[ωB97X-D3(BJ)] gas-phase proton-transfer reaction GaF₃ + PH₃ → Ga(PH₂)F₂ + HF: first reactant's reacting Ga–F bond length = 1.73 angstrom, Mayer bond order (MBO) of the reactive Ga–F bond in the first reactant = 1.06, Ga Hirshfeld charge (first reactant) = 0.83 e, separation between the H and P atoms of the second reactant's reacting bond = 1.42 angstrom, Mayer bond order of the second reactant's reacting hydrogen–phosphorus bond = 0.98
[ωB97X-D3(BJ)] complex between the products GaH₂F and HF of the gas-phase GaHF₂ + H₂ protolysis, spin singlet: interatomic distance R(Ga-F) for the bond cleaved during the reaction = 2.22 angstrom, MBO of the Ga–F bond that breaks in the reaction = 0.26, interatomic distance for the H–H bond that undergoes cleavage = 3.09 angstrom, MBO(H–H), bond broken by the reaction = 0.00, r(Ga–H) for the bond made in the reaction = 1.55 angstrom, MBO of the Ga–H bond that forms in the reaction = 0.95